Simulation summary

When NbSi4C5 [R3m] is calculated with MACE-MPA-0 (machine-learned potential), the lowest optical phonon at the zone centre (negative if imaginary) is 87.82 cm⁻¹.
When Sr2CrTaO6 [Fm-3m] (spins alternating (111) planes) is calculated with HSE06, the calculated band gap is 4.38 eV.
We ran r²SCAN on manganese sulfide (MnS) [P6_3/mmc] (remark: not the ground state) and found that its net magnetic moment is 2.50 μB per atom.
We ran SevenNet-0 (machine-learned potential) on uranium iron carbide (UFe4C4) [I4/m] and found that its formation energy is -0.11 eV per atom.
We ran AM05 on Ti2VSi2C5 [P3m1] and found that its calculated band gap is 0.00 eV.
We ran LDA on Al5In2As4Sb3 [R3m] (remark: doubtful: it includes the strain energy of another functional's geometry) and found that its formation energy is -0.26 eV per atom.
We ran rVV10 on C18H12N2O2 [C2] (at 4 GPa) and found that its volume is 8.3 Å³ per atom.
We ran LDA on PtSn intermetallic [Pm-3m] (remark: doubtful: it includes the strain energy of another functional's geometry) and found that its energy relative to the P63/mmc structure is 380.3 meV/atom.
When C13H17I2N5O2Pt [P-1] is calculated with rVV10, the hole mass (harmonic mean over directions) is 2.328 m_e.
When In2Sc2BN5 [R3m] is calculated with r²SCAN, the mean electron effective mass is 0.38 electron masses.
We ran r²SCAN on LiAs3O8 [C2/m] (remark: doubtful) and found that its hole mass (harmonic mean over directions) is 2.414 m_e.
When NaSr4Ta3O12 [Im-3m] is calculated with HSE06, the calculated smallest direct gap is 4.742 eV.
We ran r²SCAN on wolframite-type WMgO4 (+1% biaxial strain in the (001) plane) and found that its energy relative to the unstrained cell is 1.565 meV/atom and its mean in-plane stress, positive in tension is 2.595 GPa.
We ran r²SCAN on BaSrMg5Cd5 [Pmmm] and found that its volume is 26.5 Å³ per atom.
We ran MACE-MPA-0 (machine-learned potential) on Sr2MgBN3 [P4/mmm] and found that its elastic constant C44 is 15.42 GPa, its Poisson's ratio (Hill average) is 0.360, its longitudinal speed of sound in a polycrystal is 5.583 km/s, its transverse speed of sound in a polycrystal is 2.611 km/s and its elastic Debye temperature is 346.4 K.
We ran r²SCAN on Al5NAs2P2 [R3m] and found that its hole mass (harmonic mean over directions) is 0.335 m_e.
We ran vdW-DF2 on IrPd7 [Fm-3m] and found that its Poisson's ratio (Hill average) is 0.377, its longitudinal speed of sound in a polycrystal is 3.876 km/s, its transverse speed of sound in a polycrystal is 1.720 km/s and its elastic Debye temperature is 225.8 K.
We ran r²SCAN on C10H20MgO12 [P-1] (at 0.5 GPa) and found that its mean electron effective mass is 2.03 electron masses.
We ran r²SCAN on calcium nickel tin carbide (Ca2Ni6SnC) [R-3m] (+2.4% biaxial strain in the (0001) plane) and found that its strain normal to the (0001) plane is -2.400 %.
We ran r²SCAN on mercury magnesium sulfide (HgMg4S5) [I-4] and found that its volume is 23.2 Å³ per atom.
We ran LDA on Ba2SrCaS4 [P2/m] (remark: doubtful) and found that its mean electron effective mass is 0.43 electron masses.
We ran r²SCAN on TiMnFePt intermetallic [Pmmm] (-2.4% uniaxial strain along [001]) (remark: doubtful) and found that its net magnetic moment is 1.23 μB per atom.
We ran PBEsol on Ag2Sr2SeTeF2 [P4mm] and found that its calculated band gap is 1.02 eV.
We ran r²SCAN on niobium vanadium boride (NbV7B8) [C2] (+2% biaxial strain in the (001) plane) and found that its volume is 9.6 Å³ per atom.
In the lab, AlCl3 (hexagonal) shows a density of 2.44 g/cm³ (298 K, fused solid). We ran rev-vdW-DF2 on AlCl3 [R-3] and found that its density is 2.516 g/cm³, its mean distance to the nearest neighbour is 2.332 Å, its lattice constant a is 5.932 Å, its lattice constant c is 17.33 Å and its mean distance from the Al site to its 6 nearest neighbours is 2.332 Å.
We ran rVV10 on C8H8I4 [P21/c] and found that its volume is 15.1 Å³ per atom.
We ran PBEsol on ZnAg2AsSeS3 [Cm] (Cm order with 50% unlike pairs) and found that its formation energy is -0.19 eV per atom.
We ran rVV10 on AuCu3-type Pd3La and found that its density of states within about 0.4 eV of the Fermi level is 0.310 states/eV per atom.
We ran r²SCAN on cesium vanadium chloride (CsVCl6) [F-43m] and found that its lattice constant a is 10.16 Å, its density is 2.514 g/cm³ and its mean distance to the nearest neighbour is 2.433 Å.
When Sn5GeSe6 [C2/m] is calculated with r²SCAN, the lattice constant a is 7.310 Å, the lattice constant b is 12.62 Å, the lattice constant c is 7.292 Å, the density is 5.965 g/cm³, the mean distance to the nearest neighbour is 2.914 Å and the β of the conventional cell is 109.4 °.
When CoNi2Ag3Al6 intermetallic [Pm] is calculated with r2SCAN+rVV10, the net magnetic moment is 0.06 μB per atom.
We ran r²SCAN on La5As4Bi [I4/mmm] (-3% uniaxial strain along [110]) and found that its calculated band gap is 0.00 eV.